First-principles data

- sublimation Al2(C7H17N2O)2(Me)4(s) → Al2(C7H17N2O)2(Me)4(g) (C7H17N2O has SMILES CN(C)CC([O-])CN(C)C), molecular crystal, space group P-1, 1 formula unit per primitive cell, hypothetical packing copied from the In analogue, an ordered model of a disordered crystal: r²SCAN+rVV10//rev-vdW-DF2 (remark: the same calculation in rev-vdW-DF2 missed its lab check on differences between like compounds) energy of sublimation in the static-lattice approximation 138.1 kJ/mol, enthalpy of sublimation at 298 K, estimated as the static sublimation energy minus 2RT 133.1 kJ/mol
- O interstitial in amorphous In-Ga-Zn-O (In:Ga:Zn = 2:3:1), at a site where it rests at charge 0 as a peroxide ion, with O bonded to In at 2.12 Å, In at 2.19 Å, and O bonded to Ga at 2.00 Å, Ga at 2.03 Å, Fermi level at the conduction band minimum, against ½O2: HSE (remark: a learned potential made the glass; not checked against measurements, and a related check on crystals missed; one site in one model) formation energy in charge state 0 1.12 eV, formation energy in charge state -2 -1.28 eV
- clean (100) surface of TiN, bis(ethylcyclopentadienyl)ruthenium adsorbed on a full inhibitor layer of trichloro(propyl)silane (bound by Si(nPr)Cl3 → SiC3H7Cl2* + Cl*; 1.7 per nm²), less one molecule per cell,, supercell area 1.78 nm², p_gas = 10 Pa: transition-state theory on optB88-vdW//r²SCAN+rVV10 (remark: not checked against measurements; with estimated vibrations) log10 θ_mol,eq (fractional, non-reactive) at 250 °C 0.0
- gaseous HfI, name: hafnium monoiodide: ωB97M-V//ωB97X-D3(BJ) (remark: not checked against measurements; probably a little low, as the bonds to iodine come out too short) vertical electron affinity EA_v 0.63 eV, VDE of the anion 0.84 eV
- H atom transfer from adsorbed CH2NH2 to the Si-terminated C54-TiSi2(111) surface, leaving CHNH2*: harmonic transition-state theory on rev-vdW-DF2 (remark: this method missed its lab check on barriers) log₁₀ of the forward rate constant kf (s⁻¹) at 200 °C 4.2, log₁₀ of the forward rate constant kf (s⁻¹) at 300 °C 5.7, log₁₀ of the forward rate constant kf (s⁻¹) at 400 °C 6.8, log10 of the reverse reaction rate per site in s⁻¹ at unit coverages and 300 °C 7.1
- a-Si3N4 with 4.3 NH2/nm² and 4.3 NH/nm², reaction [C4H7O2]* + HfCl4 → Cl* + [C4H7O2]HfCl3 at a full inhibitor layer of butanoic acid (bound by nPrCOOH + NH2* → C4H7O2* + NH3; 4.3 per nm²), supercell area 1.16 nm², p_gas = 10 Pa: transition-state theory on rev-vdW-DF2//r²SCAN+rVV10 (remark: not checked against measurements; a higher saddle may lie on the way; an unconfirmed saddle; its edge-sharing tetrahedra may be unusually reactive; one patch of a glass that a learned potential made; the slab has a lower form; with estimated vibrations) lg(k/s⁻¹) for the reaction starting from the adsorbed state, 250 °C -14.5
- amorphous phase of In-Ga-Zn-O with 5:1:6 cation stoichiometry, In atom (bonded to 6 O; 3.80 Å from the defect) at an O vacancy holding one H (charge -1; as H on metal; the missing O was bonded to 1 In, 1 Ga and 1 Zn; nearest metals Ga at 1.8 Å, Zn at 2.1 Å, In at 2.7 Å, In at 3.0 Å and Zn at 3.0 Å): r²SCAN (remark: such values missed their lab check, which had only other elements; a learned potential made the glass; it may ionize in a larger cell; metals trap two of the electrons, and in HSE06 such forms are almost never as stable as charge +1; includes a lasting rearrangement of the glass) ¹¹⁵In NQCC (C_Q) -123 MHz, electric field gradient asymmetry parameter 0.04
- isolated neutral N–Co atom pair, pair energy minus the sum of the isolated-atom energies, lowest state found: scalar-relativistic r²SCAN (remark: not checked against measurements; r2SCAN's free Co atom has a configuration that isn't the lowest in CCSD(T)) pair interaction energy at an interatomic distance of 0.6 Å 194.0 eV, pair interaction energy at an interatomic distance of 0.7 Å 101.0 eV, pair interaction energy at an interatomic distance of 0.8 Å 54.47 eV, pair interaction energy at an interatomic distance of 0.9 Å 29.66 eV, pair interaction energy at an interatomic distance of 1 Å 15.43 eV, pair interaction energy at an interatomic distance of 1.1 Å 6.949 eV
- one Ir atom on defect-free freestanding single-layer 1H-WS2, transition state for permeation through the layer: r²SCAN+rVV10 absolute out-of-plane displacement from the sheet mid-plane 0.55 Å, QTAIM charge of Ir -0.04 e, m_Hirshfeld(Ir) 0.23 μB, net spin moment 1 μB, nearest-neighbour Ir–S distance 2.30 Å, nearest-neighbour Ir–W distance 2.43 Å
- N in place of one W atom 2.2 Å below the W(110) surface, N relaxes off the site: rev-vdW-DF2 z(N) − z(top atoms of clean surface) -1.18 Å, displacement Δr of N from its nominal lattice site 1.45 Å, closest nitrogen–tungsten contact distance 2.06 Å, Bader net atomic charge Q(N) -1.39 e, maximum relaxation distance of any host atom 0.39 Å
- reaction Ru(EtCp)* → Ru* + (EtCp)* on Ru(0001): RPBE//rev-vdW-DF2 (remark: DFT didn't follow the whole path) forward activation barrier from the adsorbed reactant 1.64 eV
- isolated neutral He–Ge atom pair, pair energy minus the sum of the isolated-atom energies, lowest state found: scalar-relativistic LDA (remark: not checked against measurements) pair interaction energy at an interatomic distance of 0.3 Å 537.0 eV, pair interaction energy at an interatomic distance of 0.35 Å 368.9 eV, pair interaction energy at an interatomic distance of 0.4 Å 264.9 eV, pair interaction energy at an interatomic distance of 0.45 Å 196.7 eV, pair interaction energy at an interatomic distance of 0.5 Å 149.4 eV, pair interaction energy at an interatomic distance of 0.6 Å 88.64 eV
- second transition state in the aqueous cleavage of the Si-O bond of Si(OH)3-OH by F⁻ with NH4⁺, 3 further explicit waters, etchant at 1 mol/L, its parts already together, associative path; at this point: Si-O breaks and H transfer: B3LYP-D4/C-PCM Si–O(leaving group) distance 2.414 Å, modulus of the imaginary frequency ωi 34 cm-1
- amorphous SiO2 surface with an OH density of 4.1 nm⁻², reaction O-H* + Ru(tmm)(CO)3 → O-Ru(CO)3(tmm·H)* (Ru(tmm)(CO)3 = tricarbonyl(trimethylenemethane)ruthenium) at a full inhibitor layer of tris(dimethylamino)(methyl)silane (bound by SiMe(NMe2)3 + H* → SiC5H15N2* + C2H7N; 1.4 per nm²), less one molecule per cell,, simulation cell cross-section 1.45 nm²: r²SCAN+rVV10 (remark: one patch of a glass that a learned potential made; the slab has a lower form) Bader atomic charge of the O atom taking part in the reaction, at the transition state -1.50 e, Bader atomic charge of the H atom taking part in the reaction, at the transition state 0.28 e, Bader atomic charge of the Ru atom taking part in the reaction, at the transition state 0.96 e, Bader atomic charge of the C atom taking part in the reaction, at the transition state -0.20 e
- ZnInGaO4 (indium gallium zinc oxide) (R3m), yttrium at the zinc position, orientationally averaged, ordered configuration, +1 charge state, without scattering by free carriers: r²SCAN + T-matrix and Boltzmann transport (remark: this method missed its lab check on dopants that give free carriers; the defect's scattering is probably a little low; the real, disordered material conducts heat much less well) defect concentration for a 10% reduction in lattice thermal conductivity at room temperature 4.2e+19 per cm³, defect concentration for a 50% reduction in lattice thermal conductivity at room temperature 9e+20 per cm³
- clean TiN(100) versus amorphous SiO2 with a surface OH density of 4.1 per nm², initial uptake of tricarbonyl(1,3-cyclohexadiene)ruthenium after the inhibitor acetylacetone (enol) (100 Pa; a layer with a one-molecule gap in each cell wherever it stays), P_prec = 10 Pa: transition-state theory on r²SCAN+rVV10 (no better than guessing on published processes) (remark: this method missed its lab check on sticking probabilities; first steps on ideal surfaces, not a film's selectivity; one patch of a glass that a learned potential made; the limits are for a further step that takes 1 s or no time; the slab has a lower form; this approach missed its lab check on selectivity; uptake on SiO2 may be too low; uptake on TiN(100) may be too low) lower limit of the base-10 logarithm of the rate of uptake on TiN(100) relative to that on SiO2 at 150 °C -17.9, lower limit of the base-10 logarithm of the rate of uptake on TiN(100) relative to that on SiO2 at 250 °C -14.5, lower limit of the base-10 logarithm of the rate of uptake on TiN(100) relative to that on SiO2 at 350 °C -12.2, upper limit of the common logarithm of the ratio of the uptake rate on the (100) surface of TiN to that on SiO2 at 150 °C -10.1, upper limit of the common logarithm of the ratio of the uptake rate on the (100) surface of TiN to that on SiO2 at 250 °C -5.8, upper limit of the common logarithm of the ratio of the uptake rate on the (100) surface of TiN to that on SiO2 at 350 °C -5.1
- isolated neutral Zn–Zr atom pair, lowest-energy state found, zero impact parameter, as a function of c.m. collision energy: scalar-relativistic LDA (remark: not checked against measurements) minimum interatomic separation R_min in a collision at 1000 eV 0.607 Å, minimum interatomic separation R_min in a collision at 3000 eV 0.4267 Å
- the gas-phase reaction B(OEt)3 + H2S → B(OEt)2(SH) + EtOH: CCSD(T)//PBE0-D3(BJ) (remark: not checked against measurements; the barrier from the reactants' complex may be much higher) enthalpy of activation, ΔH‡, at T = 298 K for a single step, with separated reactants as the zero of enthalpy 119.9 kJ/mol
- wurtzite GaN (P63mc), O on N's site next to P on N's site, charge +1, atom: O with 4 Ga at 2.01 to 2.03 Å, part of the defect: HSE06 ΔSCF on r²SCAN geometries (remark: such values missed their lab check) ΔEB(O 1s) relative to O_N (q = +1) -0.04 eV
- SiO2 on the polar faces of 4H-SiC, Si atom (bonded to 3 O at 1.61 to 1.64 Å and 1 C at 1.87 Å; 3.8 Å from the defect's centre; 1.2 Å into the amorphous SiO2 from the interface at the C face (000-1) of 4H-SiC) at interstitial H (charge +1; at the interface at the C face (000-1) of 4H-SiC) in a stack: r²SCAN ΔSCF on HSE06 geometries (remark: atoms' shifts narrowly missed their lab check; one small model of the interface; the frozen core made Si's shifts 12% too large in test molecules; includes this model's interface dipole) Si 2p core-level shift (CLS) referenced to the average binding energy inside the 4H-SiC with the defect absent 2.44 eV
- elementary step HF(ads) + O(ads) → OH(ads) + F(ads) on Rh(111): rev-vdW-DF2 fluorine-hydrogen distance in the activated complex (bond being broken) 1.19 Å, forming H-O bond distance at the TS 1.21 Å, imaginary frequency of the transition state (magnitude, rigid slab) 682 cm-1, net QTAIM charge on the adsorbate in the transition state -0.94 e, ZPE(TS) − ZPE(reactant state) -0.05 eV
- amorphous Al2O3 surface with an OH density of 7.2 nm⁻², MoCl5 adsorbed on a full inhibitor layer of butyl(dimethylamino)dimethylsilane (bound by SiMe2(nBu)(NMe2) + H* → SiC6H15* + C2H7N; 2.7 per nm²), less one molecule per cell,, simulation cell cross-section 1.11 nm²: transition-state theory on HSE06-D3(BJ)//r²SCAN+rVV10 (remark: not checked against measurements; one patch of a glass that a learned potential made; the reference layer relaxed to a lower form; the slab has a lower form; with estimated vibrations) Ea(molecular desorption, 400 °C) in the Arrhenius rate law 1.31 eV, base-10 logarithm of the rate constant for desorption of the intact molecule in s⁻¹ at 250 °C 5.9, base-10 logarithm of the rate constant for desorption of the intact molecule in s⁻¹ at 400 °C 8.7, base-10 logarithm of the rate constant for desorption of the intact molecule in s⁻¹ at 550 °C 10.5
- the gas-phase ion-pair formation e⁻ + SiF2I → SiFI⁺ + F⁻ + e⁻: ωB97M-V//ωB97X-D3(BJ) (remark: not checked against measurements) thermochemical reaction threshold ΔE(0 K) 10.65 eV
- In2Se3 monolayer (α-In2Se3 type), relaxed from a polar start, fourfold metal below and sixfold above: GGA-PBEsol (remark: not checked against measurements; another form is lower than the polar one) valence-band maximum (VBM) vs. vacuum above the slab -6.333 eV, conduction band minimum relative to the top vacuum level -5.537 eV